Calculated properties

compound  system  theory  remark  surface stress component parallel to the 6.40 Å lattice vector (positive = tensile) [N/m]  τ⊥ (surface stress normal to the 6.40 Å cell edge, tension positive) [N/m]  unsigned shear surface stress along the cell's 6.40 Å side [N/m]
unsupported (100) slab of rutile SnO₂ (space group P42/mnm) containing 6 cation layers  (2×1) surface cell, 1 extra O in peroxide form per face per 30 Å²  r²SCAN+rVV10  not checked against measurements  2.18  0.02  0.10